cubic aluminum arsenide (space group F-43m, No. 216), in uniaxial strain normal to (111), lateral lattice held; DFT-r2SCAN; interatomic distance of the most elongated Al-As neighbor pair at 15% strain in tension: 2.809 Å; interatomic distance of the most elongated Al-As neighbor pair at 16.5% strain in tension: 2.867 Å; interatomic distance of the most elongated Al-As neighbor pair at 18% strain in tension: 2.925 Å; interatomic distance of the most elongated Al-As neighbor pair at 21% strain in tension: 3.065 Å